Crystal	Symmetry	System	Method	Remark	E_f [eV]
tetragonal Y2TiPt3Al4	#115	Ti_Al× (site 1 of 3), supercell size: 30 atoms, reference: pure elements	GGA-PBEsol	-	0.58
monoclinic MgVO2	#12	Li_i×, supercell size: 32 atoms, reference: pure elements	r2SCAN+D3(BJ)-ATM	-	5.24
tetragonal Mo5RuAl2	#115	C_i×, supercell size: 32 atoms, reference: pure elements	PET-MAD-S 1.6 (machine-learned potential)	doubtful: a label or description may not fit the structure that was computed	2.60
monoclinic YSc3Al2N6	#10	Va_Al×, supercell size: 24 atoms, reference: pure elements	rSCAN	doubtful: it includes the strain energy of another functional's geometry	6.60
Zr2Sn3S10	P-3m1	neutral S-on-Sn antisite (site 2 of 2), 45-atom cell, from the pure elements	rVV10	-	2.67
orthorhombic SnGe2Si2	#44	Ge_Sn× (site 2 of 2), supercell size: 30 atoms, reference: pure elements	PET-OMAD-S (machine-learned potential)	-	-0.23
TaIr	P4/mmm	neutral Ta vacancy, 32-atom cell, Ta-rich	vdW-DF-cx	doubtful: it includes the strain energy of another functional's geometry	3.29
hexagonal Mg15Si	#187	Si_i×, Si-rich limit, 48-atom supercell	GGA-PBEsol	-	0.49
Y8PtSe3S4	R-3m	neutral Se-on-S antisite (site 1 of 2), 64-atom cell, from the pure elements	r²SCAN	-	0.31
trigonal RhCu2Al3	#164	Va_Al× (8-fold site), supercell size: 36 atoms, reference: pure elements	HSE	doubtful: it includes the strain energy of another functional's geometry	1.65
monoclinic Ni2CuAl3	#11	Cu_Ni× (site 2 of 2), supercell size: 24 atoms, reference: pure elements	HSE	doubtful: it includes the strain energy of another functional's geometry	1.07
tetragonal RbKMg2Bi2	#99	Va_Rb×, supercell size: 24 atoms, reference: pure elements	r²SCAN	-	1.90